am-InGaZnO4, Ga atom (bonded to 4 O; 1.63 Å from the defect) at an O vacancy (charge 0; the missing O was bonded to 2 Ga and 1 Zn; nearest metals Ga at 1.6 Å, Zn at 1.6 Å, Ga at 1.7 Å, Zn at 3.1 Å and In at 3.3 Å) | r2SCAN (remark: such values missed their lab check; a learned potential made the glass) | nuclear quadrupole coupling constant C_Q of ⁷¹Ga: 7.5 MHz | EFG tensor asymmetry: 0.11